Within DFT-r2SCAN, Ta$_{6}$Mo (space group C2/m) (+3% uniaxial strain parallel to [010]) is found to have a V/N of 17.8 A^3/atom.

Within PET-OMat-S (machine-learned potential), HfNb$_{4}$C$_{2}$N$_{3}$ (space group R3m) (pressurized to 8 GPa) is found to have a V/N of 11.1 A^3/atom.

Within DFT-PBEsol, RuCo$_{2}$Ni$_{2}$Si$_{10}$ (space group R$\bar{3}$m) is found to have a V/N of 13.1 A^3/atom.

InAl3 (space group P-6m2) was studied in DFT-PBEsol, where its V/N equals 18.8 A^3/atom.